| formula | symmetry | functional | result |
|---|---|---|---|
| CoCrLi<sub>2</sub>O<sub>4</sub> | P2/m | r2SCAN+U | electrons per atom (filled shells, Co 3d) 7.2; band centre from the valence band top (filled shells, Co 3d) -2.64 eV; electrons per atom (filled shells, Cr 3d) 4.1; band centre from the valence band top (filled shells, Cr 3d) -2.16 eV; electrons per atom (filled shells, O 2p) 5.1; band centre from the valence band top (filled shells, O 2p) -3.62 eV |
| Ca<sub>6</sub>O<sub>8</sub>Sb | Fm-3m | r²SCAN | bulk modulus 104 GPa |
| InNi<sub>2</sub>RhSc<sub>4</sub> | R-3m | r²SCAN | net magnetic moment 0.00 μB/atom |
| Ba2NbMoN5 | Cmc21 | HSE | calculated band gap 2.46 eV |
| In<sub>3</sub>Sc<sub>4</sub>Zr | I4/mmm | r²SCAN | elastic constant (C11) 113 GPa; elastic constant (C12) 40.9 GPa; elastic constant (C13) 68.7 GPa; elastic constant (C33) 89.5 GPa; elastic constant (C44) 56.8 GPa; elastic constant (C66) 51.8 GPa |
| C9H5BrO2 | P21 | r2SCAN+rVV10 | mean Bader basin volume (C) 9.7 Å³; mean Bader basin volume (H) 5.9 Å³; mean Bader basin volume (O) 15.9 Å³; mean Bader basin volume (Br) 33.2 Å³ |
| Cs2KV3F12 | P-1 | r2SCAN+U | electron mass (at 14° from [01−1]) 41 m_e |
| HfO<sub>6</sub>ScW | P4<sub>2</sub>nm | r2SCAN+U | bulk modulus 221 GPa |